First-principles data

TASK on r2SCAN geometries gives GaSb (space group F-43m) doped with 5.5×10²⁰ cm⁻³ Ca occupying 3.12% of the Ga sublattice (periodic array of neutral dopants, undoped r2SCAN+rVV10 lattice, site symmetry 3m, no SOC) (remark: not checked against measurements; another form is close in energy, and other methods may prefer it) a free-hole count per dopant of 1. TASK on r2SCAN geometries gives CdTe (space group F-43m) doped with 4.5×10²⁰ cm⁻³ Sb occupying 3.12% of the Te sublattice (ordered doping with neutral centers, lattice parameters constrained to undoped r2SCAN+rVV10 values, excluding spin-orbit coupling) (remark: not checked against measurements) a free-hole count per dopant of 1.